Computed values

hybrid DFT (HSE06) predicts that hexagonal InGaO3 (P63/mmc) has a computed band gap of 3.28 eV. In experiments on InGaO3 (β-Ga2O3 type, C2/m), the band gap is 3.3 eV (approximate).
hybrid DFT (HSE06) gives cubic AsHSi (P2_13, #198) a computed least direct gap of 3.00 eV.
r²SCAN+U predicts that orthorhombic Mn3O4Sr (Pmn2_1, #31) has a computed band gap of 1.17 eV.
r²SCAN+U predicts that orthorhombic cobalt(II) orthosilicate (Pmn2_1, #31) has a net moment of 0.00 μB/atom.
r²SCAN linear response predicts that tetragonal Cl2Cu3O4Sr2 (I4/mmm, #139) (transition: Curie) has a Curie-Weiss temperature by linear response of -163 K.
r²SCAN+U predicts that trigonal CrCsMo2O8 (P-3m1, #164) has a largest atomic moment of 2.37 μB, a magnetisation of 0.00 T and a lead of parallel spins over the best other order of -2 meV per magnetic atom.
hybrid DFT (HSE06) gives monoclinic tungstic oxide (P2_1/c, #14) a computed least direct gap of 3.18 eV. Measurements on WO3 (monoclinic, P21/c) find a band gap of 2.8 eV.
the learned potential PET-OMATPES, at its own relaxed structure and not DFT's predicts that orthorhombic AgNiO6Pt2 (Pbam, #55) has a volume in a learned potential, at its own relaxed structure of 11.38 Å³ per atom, a formation energy in a learned potential, at its own relaxed structures of -0.585 eV per atom and an energy above rivals in a learned potential, at its own relaxed structures of 78 meV per atom.
r²SCAN+U predicts that rhombohedral Co3IrO6 (R3, #146) has a volume of 9.9 Å³/atom.
DFT (PBE) gives rhombohedral F7RbTe (R3m, #160) a density of 2.23 g/cm³, an energy above competing phases of 16 meV/atom and a cohesive energy of 3.38 eV/atom.
r²SCAN+U predicts that monoclinic CoF4Mn (P2/m, #10) has a computed least direct gap of 3.15 eV.
r²SCAN+rVV10 gives monoclinic Cl3F2Pa (C2/m, #12) a density of 3.93 g/cm³, an energy above competing phases of 40 meV/atom and a cohesive energy of 4.96 eV/atom.
DFT (PBE) gives HoTl (Cmcm) (remark: 4f moments left out) a net moment of 0.00 μB/atom.
r²SCAN+D4 predicts that LiOH·3H2O (P1) has an energy of formation of -1.18 eV/atom.
DFT (r2SCAN) gives trigonal AgErTe2 (P3m1, #156) (remark: 4f moments left out) a net moment of 0.00 μB/atom.
DFT (r2SCAN) predicts that tetragonal As4Cl2Cu4La5O4 (I4/mmm, #139) has an energy of formation of -2.14 eV/atom.